Ta2NbWS8 (P3m1), neutral S monovacancy (V_S) (site 8 of 8), supercell size: 48 atoms, reference: pure elements; rVV10; E_form 3.69 eV
Co2NiCuAl4 (Amm2), neutral Cu monovacancy (V_Cu), supercell size: 32 atoms, reference: pure elements; HSE06 (remark: doubtful: it includes the strain energy of another functional's geometry); E_form 0.01 eV
Mg3Y3Au2Al (P-62m), neutral Mg interstitial, 27-atom cell, from the pure elements; PBEsol; E_form 2.27 eV
WNi6Ga (P4/mmm), neutral W monovacancy (V_W), supercell size: 32 atoms, reference: pure elements; r2SCAN+SOC; E_form 0.93 eV
ScNbGe (I4/mmm), neutral antisite Ge on the Sc sublattice (Ge_Sc), supercell size: 30 atoms, reference: pure elements; PBEsol; E_form 2.47 eV
Heusler HfCu2Al (Fm-3m), neutral Al monovacancy (V_Al), supercell size: 32 atoms, reference: pure elements; r2SCAN+SOC (remark: doubtful: it includes the strain energy of another functional's geometry); E_form 3.04 eV
Ag7Al (C2/m), neutral Ag vacancy (next to 10 Ag and 2 Al), 32-atom cell, Ag-rich; r2SCAN; E_form 0.78 eV
AgNCO (Cmcm), neutral N monovacancy (V_N), supercell size: 32 atoms, reference: pure elements; HSE06+D3(BJ) (remark: doubtful: it includes the strain energy of another functional's geometry); E_form -0.55 eV
HfFe2Al (P4/mmm), neutral antisite Fe on the Hf sublattice (Fe_Hf), supercell size: 32 atoms, reference: pure elements; SevenNet-0 (machine-learned potential); E_form 1.05 eV
Cs2Pt2NiSe4 (Fmmm), neutral Cu interstitial, 36-atom cell, from the pure elements; r2SCAN+rVV10 (remark: doubtful: it includes the strain energy of another functional's geometry); E_form 2.11 eV
In2AlAsSb2 (P3m1), neutral antisite Al on the Sb sublattice (Al_Sb) (site 2 of 4), supercell size: 36 atoms, reference: pure elements; r2SCAN+SOC (remark: doubtful: it includes the strain energy of another functional's geometry); E_form 1.69 eV
Bi2InSe4I (C2/m), neutral antisite In on the Bi sublattice (In_Bi), supercell size: 24 atoms, reference: pure elements; HSE06 (remark: doubtful: it includes the strain energy of another functional's geometry); E_form 0.21 eV
Ga7P3As2Sb2 (Cm), neutral P monovacancy (V_P) (site 3 of 3), supercell size: 42 atoms, reference: pure elements; r2SCAN (remark: doubtful); E_form 3.56 eV
Cd6HgS5Se2 (R3m), neutral Cd monovacancy (V_Cd) (site 6 of 6), supercell size: 42 atoms, reference: pure elements; r2SCAN; E_form 4.46 eV
La3IrPd2Sn3 (P-62m), neutral antisite Pd on the La sublattice (Pd_La), supercell size: 27 atoms, reference: pure elements; AM05 (remark: doubtful: it includes the strain energy of another functional's geometry); E_form 2.93 eV
Sn3SiGe4 (Amm2), neutral Ge-on-Si antisite, 32-atom cell, from the pure elements; MACE-MPA-0 (machine-learned potential); E_form -0.15 eV
MoMnCo2 (P4/mmm), neutral Mn vacancy, 32-atom cell, from the pure elements; r2SCAN+rVV10 (remark: doubtful: it includes the strain energy of another functional's geometry); E_form 4.51 eV
Cd4Sn5GeO16 (P-1), neutral O monovacancy (V_O) (site 8 of 8), supercell size: 26 atoms, reference: pure elements; LDA (remark: doubtful: it includes the strain energy of another functional's geometry); E_form 3.18 eV
Mo2N3 (Cm), neutral Mo monovacancy (V_Mo) (site 1 of 3), supercell size: 30 atoms, chemical potential limit: N-rich; r2SCAN+D3(BJ)-ATM (remark: doubtful: it includes the strain energy of another functional's geometry); E_form 5.34 eV
MnCr2TeO8 (Cmmm), neutral Mn-on-Cr antisite, 24-atom cell, from the pure elements; r2SCAN+rVV10 (remark: not the ground state); E_form 0.75 eV
BiGaO3 (Pnma), neutral Ga-on-Bi antisite, 40-atom cell, from the pure elements; PET-MAD-S 1.6 (machine-learned potential); E_form -0.69 eV
AcScO3 (R-3c), neutral Ac monovacancy (V_Ac), supercell size: 40 atoms, reference: pure elements; SevenNet-l3i5 (machine-learned potential); E_form 9.73 eV
LaZr2NbO8 (I-4), neutral interstitial La (La_i), supercell size: 24 atoms, reference: pure elements; r2SCAN (remark: doubtful); E_form 3.66 eV
FePt12In3 (P4/mmm), neutral antisite In on the Pt sublattice (In_Pt) (site 5 of 5), supercell size: 32 atoms, reference: pure elements; N12 (remark: doubtful: it includes the strain energy of another functional's geometry); E_form -0.65 eV
LaY14Zr (P4/mmm), neutral Y monovacancy (V_Y) (site 5 of 5), supercell size: 32 atoms, reference: pure elements; HSE06 (remark: doubtful: it includes the strain energy of another functional's geometry); E_form 1.61 eV
ordered Sn0.5Ge0.1Si0.4 (Cm), neutral interstitial Ge (Ge_i), supercell size: 30 atoms, reference: pure elements; r2SCAN; E_form 3.35 eV
CuZn2WO6 (P1), neutral O monovacancy (V_O) (site 5 of 6), supercell size: 30 atoms, reference: pure elements; r2SCAN; E_form 3.46 eV
Y2ZnAl (Fm-3m), neutral Y monovacancy (V_Y), supercell size: 32 atoms, reference: pure elements; SG4 (remark: doubtful: it includes the strain energy of another functional's geometry); E_form 2.77 eV
Y2Sc5InN8 (R3m), neutral Sc vacancy (site 2 of 5), 48-atom cell, from the pure elements; PET-OMat-S (machine-learned potential); E_form 8.91 eV
Pt6ZnSb (P4/mmm), neutral Pt monovacancy (V_Pt) (next to 8 Pt and 4 Zn), supercell size: 32 atoms, reference: pure elements; HSE06 (remark: doubtful: it includes the strain energy of another functional's geometry); E_form 1.79 eV
ScIrNiIn (F-43m), neutral Sc-on-Ir antisite, 32-atom cell, from the pure elements; optB88-vdW (remark: doubtful: it includes the strain energy of another functional's geometry); E_form 2.03 eV
Ba2NH (R3m), neutral H vacancy, 28-atom cell, from the pure elements; MACE-MPA-0 (machine-learned potential); E_form 0.80 eV